## La$_2$O$_9$W$_2$ (P$\bar{1}$)
r2SCAN+D3(BJ) results
enthalpy of formation: -3.05 eV atom⁻¹
measured: formation enthalpy -3707 kJ/mol

## Sc$_5$SnTe$_5$ (C2/m)
SOGGA results
average DOS within approximately ±0.4 eV of the Fermi level: 0.319 states/eV per atom